Computed values

an isolated SnO₂(100) slab of 3 cation planes built from the α-PbO₂-like Pbcn phase (indexed on a 4.7 × 5.7 × 5.2 Å cell, bare) was studied in r2SCAN+rVV10 (remark: not checked against measurements; the k-mesh can miss a band edge), where its EA (bulk band edge, mean of both faces) equals 6.84 eV.
Within one-shot HSE06 on r2SCAN+rVV10 orbitals and geometries, a free-standing (101) film of 5 cation layers cut from tetragonal (P42/nmc) ZrO2 (indexed on a 3.6 × 3.6 × 5.2 Å cell, with 4 × (O replaced by NH) on each face per 45 Å² cell) (remark: not checked against measurements; sensitive to the arrangement of H; the k-mesh can miss a band edge) is found to have an electron affinity from the bulk band edge for the surface with the higher vacuum level of 0.92 eV and an Eea relative to the bulk conduction-band edge (face with the lower vacuum energy) of 0.85 eV.
Within one-shot HSE06 on r2SCAN+rVV10 orbitals and geometries, a freestanding (211)-oriented antipolar Pbca Hf₀.₅Zr₀.₅O₂ thin film with a thickness of 5 cation layers (indexed on a 10.0 × 5.2 × 5.1 Å cell, Hf and Zr in alternate planes, with 3 HF taken up on each face per 90 Å² cell) (remark: not checked against measurements; sensitive to the arrangement of H; the k-mesh can miss a band edge) is found to have an electron affinity from the bulk band edge for the surface with the higher vacuum level of 2.98 eV and an Eea relative to the bulk conduction-band edge (face with the lower vacuum energy) of 2.29 eV.
Within one-shot HSE06 on r2SCAN+rVV10 orbitals and geometries, an unsupported 6-cation-layer slab model of the rutile (P42/mnm) GeO₂ (101) surface (2×1 cell, with 1 × (3 O replaced by 2 N) on each face per 46 Å² cell) (remark: not checked against measurements; the k-mesh can miss a band edge) is found to have an EA (bulk band edge, mean of both faces) of 5.44 eV.